Computed values

Crystal, Space group, Case, Functional, Remark, Quadrupole coupling constant CQ(²⁷Al) [MHz], Integrated spin magnetization in the atom's Voronoi volume [electrons]
alpha-Al2O3, R-3c, "Si–vacancy defect pair (SiAl–VAl), charge -1, spin 1/2, about C1 symmetry, nucleus: Al with 6 O at 1.91 to 1.93 Å, part of the defect, 3.75 Å from the atom with the most spin", PBEsol on HSE06 geometries, -, 3.58, 0.000
wurtzite AlN, -, "interstitial O atom (O_i), charge -1, spin 1/2, about Cs symmetry, nucleus: Al with 4 N at 1.91 to 1.96 Å and 1 O at 1.95 Å, 1.91 Å from the atom with the most spin, mean of 2 alike", r2SCAN on HSE06 geometries, this charge is never the stable one, -5.33, -0.002